DFT results

amorphous HfO2 with 6.7 OH per nm², reaction [C4H9S]* + Hf(MeCp)2Me(OMe) → Me* + [C4H9S]Hf(MeCp)2(OMe) (Hf(MeCp)2Me(OMe) = methoxo(methyl)bis(methylcyclopentadienyl)hafnium) at a full inhibitor layer of butanethiol (bound by BuSH + OH* → C4H9S* + H2O; 3.3 per nm²), less one molecule per cell,, 1.19 nm² cell | r2SCAN+rVV10 (remark: one patch of a glass that a learned potential made) | reacting Hf-S distance at the transition state (shorter of two) 2.90 Å | reacting Hf-S distance at the transition state (longer of two) 3.06 Å | reacting C-Hf distance at the transition state (shorter of two) 2.52 Å | reacting C-Hf distance at the transition state (longer of two) 2.59 Å
bare Cu(111), reaction [C4H9S]* + Hf(NMe2)4 → NMe2* + [C4H9S]Hf(NMe2)3* (Hf(NMe2)4 = tetrakis(dimethylamido)hafnium) at a full inhibitor layer of diethyl sulfide (bound by Et2S → C4H9S* + ½ H2; 2.7 per nm²), 1.48 nm² cell | r2SCAN+rVV10 | reacting Hf-S distance at the transition state 2.75 Å | reacting Hf-N distance at the transition state 3.15 Å | reacting N-Cu distance at the transition state 2.05 Å
clean (110) surface of tungsten, reaction [CH3S]* + HfCl4 → Cl* + [CH3S]HfCl3 at a full inhibitor layer of methanethiol (bound by MeSH → CH3S* + ½ H2; 8.1 per nm²), less one molecule per cell,, in-plane cell area 1.48 nm² | r2SCAN+rVV10 (remark: the reference layer relaxed to a lower form) | reacting Hf-S distance at the transition state 3.49 Å | reacting Hf-Cl distance at the transition state 2.37 Å | reacting Cl-W distance at the transition state 4.03 Å